A15 SnV3, magnesium replacing tin, 1-in-8 replacement; optPBE-vdW; D(E) averaged from about 0.4 eV below to about 0.4 eV above EF 1.470 states/eV per atom